Compound; Space group; Case; Functional; Remark; ⁶⁷Zn Fermi contact parameter a [MHz]; ⁶⁷Zn anisotropic hyperfine constant b (A∥ = a + 2b) [MHz]
InGaZnO4; P2/m; W on In's site next to a vacancy of Ga, Ga and Zn ordered in rows, charge +1, spin 1/2, on the In site with 6 O at a mean 2.19 Å, about C1 symmetry, nucleus: Zn with 4 O at 1.95 to 2.00 Å, 1.96 Å from the atom with the most spin; PBEsol on HSE06 geometries; "not fully relaxed; the isotropic part lacks core polarization"; -15.7; -2.60
wurtzite ZnO; P63mc; N on O's site next to interstitial H, charge +1, spin 1/2, about Cs symmetry, nucleus: Zn with 3 O at 1.90 to 1.93 Å and 1 H at 2.09 Å, 2.76 Å from the atom with the most spin; DD-PBE0 on HSE06 geometries; the isotropic part lacks core polarization; -8.47; 0.95